Calculated properties

Compound & Space group & Functional & Result \\
\hline
ordered CoGa$_{0.2}$Al$_{0.8}$ & P4/mmm & DFT-r2SCAN & mean density of states in a window of roughly ±0.2 eV centred on E$_{F}$ 0.442 states/eV per atom; modulus of rigidity (Hill average) 129.8 GPa; Young's modulus E in the Hill approximation 320.0 GPa; single-crystal elastic constant C11 331.5 GPa; single-crystal elastic constant C12 133.8 GPa; single-crystal elastic constant C13 133.6 GPa \\
Hf$_{5}$Cd$_{4}$Al & P4/mmm & vdW-DF2 & calculated bandgap energy 0.0 eV \\